formula	theory	remark	result	measured
Nb (110) contact to t-ZrO₂ (001), lattice match 3	r2SCAN+rVV10 with HSE06 band edges	this method failed a lab check: a barrier's change between two metals on one substrate	n-type Schottky barrier 1.02 eV; p-type Schottky barrier 4.67 eV	-
WSi2 on Si(110)	r2SCAN with HSE06 band edges	this method failed a lab check: a barrier's change on adding atoms	n-type Schottky barrier 0.573 eV; p-type Schottky barrier 0.546 eV	WSi2 on Si: Schottky barrier for electrons 0.65 eV (n-type, doping below 1e17 cm-3), Schottky barrier for holes 0.43 eV (p-type Si)
Pd (110) contact to Sr₂B₂O₅ (001)	r2SCAN+rVV10 with HSE06 band edges	this method failed a lab check: a barrier's change between two metals on one substrate	n-type Schottky barrier 2.84 eV; p-type Schottky barrier 3.33 eV	-
ZrIr₃ (100) contact to InN (101̄0)	r2SCAN+rVV10 with HSE06 band edges	this method failed a lab check: a barrier's change between two metals on one substrate	n-type Schottky barrier -0.669 eV; p-type Schottky barrier 1.35 eV	-
Ac (111) contact to BaMg₂P₂ (0001)	r2SCAN+rVV10 with HSE06 band edges	this method failed a lab check: a barrier's change between two metals on one substrate	n-type Schottky barrier 0.0936 eV; p-type Schottky barrier 1.66 eV	-
Rh(001) on La2O3(0001) (A-type sesquioxide structure)	r2SCAN+rVV10 with HSE06 band edges	-	n-type Schottky barrier 2.40 eV	-
Nb₂GaC (0001) contact to Ca₂Pt₃O₈ (0001)	r2SCAN+rVV10 with HSE06 band edges	this method failed a lab check: a barrier's change between two metals on one substrate	n-type Schottky barrier 0.755 eV; p-type Schottky barrier 2.21 eV	-
LuPd (110) contact to Sr₂SnS₄ (100), lattice match 2	r2SCAN+rVV10 with HSE06 band edges	this method failed a lab check: a barrier's change between two metals on one substrate	n-type Schottky barrier 0.818 eV; p-type Schottky barrier 2.77 eV	-
Fm-3m HoTe(100) on I-4 ZnIn2Te4(100), fit 3	r2SCAN+rVV10 with HSE06 band edges	this method failed a lab check: a barrier's change between two metals on one substrate; 4f levels left out	n-type Schottky barrier 0.479 eV; p-type Schottky barrier 0.967 eV	-
Nb₅Si₃ (100) contact to triclinic HfZrO₄ (001) [baddeleyite (001)]	r2SCAN+rVV10 with HSE06 band edges	this method failed a lab check: a barrier's change between two metals on one substrate	n-type Schottky barrier 0.808 eV; p-type Schottky barrier 4.56 eV	-
P4/mbm V3B2(100) on Cmcm Sr3Sn2O7(100)	r2SCAN+rVV10 with HSE06 band edges	this method failed a lab check: a barrier's change between two metals on one substrate	n-type Schottky barrier -0.183 eV; p-type Schottky barrier 4.31 eV	-
ScAs/Ga₂AsP (001) Schottky contact	r2SCAN with HSE06 band edges	this method failed a lab check: a barrier's change between two contacts on one III–V crystal; this method failed a lab check: a barrier's change between two nitrides or other such compounds on Si or Ge	n-type Schottky barrier 1.52 eV; p-type Schottky barrier 0.289 eV	-
MoSi₂ (110) contact to SrZnF₄ (112), lattice match 3	r2SCAN+rVV10 with HSE06 band edges	this method failed a lab check: a barrier's change between two metals on one substrate	n-type Schottky barrier 2.36 eV; p-type Schottky barrier 5.29 eV	-
WTe₂ (001) contact to ZnRh₂O₄ (111)	r2SCAN+rVV10 with HSE06 band edges	this method failed a lab check: a barrier's change between two metals on one substrate	n-type Schottky barrier 1.75 eV; p-type Schottky barrier 1.18 eV	-
Cu (111) contact to PrBr₃ (101̄0)	r2SCAN+rVV10 with HSE06 band edges	this method failed a lab check: a barrier's change between two metals on one substrate; 4f levels left out	n-type Schottky barrier 0.906 eV; p-type Schottky barrier 3.40 eV	-
CoAl (110) contact to KSmS₂ (0001), lattice match 2	r2SCAN+rVV10 with HSE06 band edges	this method failed a lab check: a barrier's change between two metals on one substrate; 4f levels left out	n-type Schottky barrier 2.84 eV; p-type Schottky barrier 0.255 eV	-